First-principles data

Crystal  Functional  Remark  Result
Fm-3m Ir(100) on Pnma CaMnO3(010)  r2SCAN+rVV10  -  smallest cross-interface atomic separation 1.98 Å; interface dipole potential step ΔV -0.62 eV
Im-3m Nb(110) on P63/mmc MoSe2(0001)  r2SCAN+rVV10  this method failed a lab check: work of separation  ideal work of separation 1.53 J m⁻²
F-43m YPtSb(100) on Pm-3m Mg3NF3(100)  r2SCAN+rVV10 with HSE06 band edges  -  hole barrier from YPtSb into Mg₃NF₃ 3.22 eV; electron barrier from Mg₃NF₃ into YPtSb -1.62 eV
C2/m Nb6C5(021) on Fd-3m ZrMo2(111)  r2SCAN+rVV10  -  ideal work of separation 5.12 J m⁻²; smallest cross-interface atomic separation 2.05 Å; ΔΦ (Nb₆C₅ relative to ZrMo₂) -1.31 eV